Calculated properties

When GaRe5 (Cmmm) (+1.5% biaxial strain in the (100) plane) is calculated with DFT-r2SCAN, the atomic volume is 14.9 Å3/atom.
When TaGaO4 (I4_1md) is calculated with DFT-HSE06, the heat of formation is -2.53 eV atom⁻¹.
We ran PET-OMAD-S (machine-learned potential) on InGaAg2S4 (I-4) and found that its single-crystal elastic constant C44 is 18.50 GPa, its VRH Poisson's ratio is 0.388, its v_L (polycrystal) is 4.154 km/s, its speed of sound (shear waves, polycrystal) is 1.779 km/s and its θ_D from elastic constants is 212.4 K.
We ran DFT-PBEsol on Zr2Pt2GeSn (R3m) (remark: without LO-TO splitting) and found that its highest phonon wavenumber at q = 0 (without LO–TO splitting) is 232 cm-1.
We ran DFT-HSE06 on Zn5Au (P-62m) and found that its D(E) averaged from about 0.2 eV below to about 0.2 eV above E_F is 0.145 states/eV per atom.
We ran MACE-MPA-0+D3(BJ) (machine-learned potential) on bismuthinite (Bi2S3) (+1.5% biaxial strain in the (100) plane) and found that its E_strain is 2.906 meV atom⁻¹ and its average of the two in-plane principal stresses (tension taken as positive) is 1.245 GPa.
When B2CS (I-42d) is calculated with DFT-r2SCAN, the electron effective mass m* is 0.35 m_e.
We ran DFT-HSE06 on SnPtS4 (Imma) and found that its calculated bandgap energy is 1.64 eV.
When MgTiCu4 (F-43m) is calculated with DFT-PBEsol, the lowest zone-center optical phonon frequency (negative if imaginary) is 99.32 cm-1, the electron-phonon coupling constant λ is 0.196 and the 300 K electron mean free path is 7.877 nm.
When GaAgZr4 (I422) is calculated with DFT-r2SCAN (remark: without LO-TO splitting), the highest phonon wavenumber at q = 0 (without LO–TO splitting) is 257 cm-1.
When ordered Sc0.5Al0.5N (P3m1) is calculated with DFT-r2SCAN (remark: without LO-TO splitting), the highest phonon wavenumber at q = 0 (without LO–TO splitting) is 690 cm-1.
When YLu5O9 (P3m1) is calculated with PET-OMAD-S+D3(BJ) (machine-learned potential) (remark: doubtful: it relaxed to a cell whose proportions differ from the given one's by over 8%), the atomic volume is 12.1 Å3/atom.
We ran rVV10 on Ge6SSeTe4 (P3m1) (-3% biaxial strain in the (0001) plane) and found that its atomic volume is 26.7 Å3/atom.
We ran DFT-r2SCAN on PdLaGe2Si (I4mm) (+2% biaxial strain in the (100) plane) (remark: without LO-TO splitting) and found that its highest phonon wavenumber at q = 0 (without LO–TO splitting) is 323 cm-1.
We ran PET-OMAD-S (machine-learned potential) on ZrSrO2Te (P4mm) and found that its single-crystal elastic constant C44 is 12.36 GPa, its VRH Poisson's ratio is 0.357, its v_L (polycrystal) is 4.786 km/s, its speed of sound (shear waves, polycrystal) is 2.256 km/s and its θ_D from elastic constants is 274.7 K.
We ran r2SCAN0 on Al2SSe2 (Imm2) and found that its calculated bandgap energy is 4.23 eV.
We ran r2SCAN+SOC on Mo4V (R-3m) and found that its atomic volume is 15.1 Å3/atom.
We ran PET-OMat-S (machine-learned potential) on Hg4ZnS2Se3 (Imm2) and found that its bulk modulus B_0 is 46 GPa.
We ran LDA+SOC on GaAs (+3.6% uniaxial strain along [111], other dimensions held) and found that its calculated bandgap energy is 0.00 eV. When unstrained GaAs (sphalerite, F-43m) is measured, the band gap is 1.43 eV (at Γ).
We ran DFT-r2SCAN on Rb3LiI8 (Cm) and found that its lowest zone-center optical phonon frequency (negative if imaginary) is -124.0 cm-1, its mean high-frequency relative permittivity is 4.016 and its static refractive index n(0) averaged over directions is 2.004.
We ran DFT-PBEsol on Na2LaBiS4 (P2/m) (+0.5% uniaxial strain along [100]) and found that its static k value is 27.6.
When Rb4HCl3 (Cmmm) is calculated with DFT-PBEsol, the atomic volume is 33.3 Å3/atom.
We ran HSEsol on Cs3O4F (I4/mmm) and found that its calculated bandgap energy is 0.00 eV.
When Mo2HfTi2 (R-3m) (on the lattice of Ti2TaMo2) is calculated with DFT-PBEsol, the phonon contribution to the basal-plane electrical resistivity at room temperature is 59.42 micro-ohm cm, the c-axis resistivity due to electron-phonon scattering at room temperature is 30.28 micro-ohm cm, the electron-phonon coupling constant λ is 0.858 and the 300 K electron mean free path is 2.146 nm.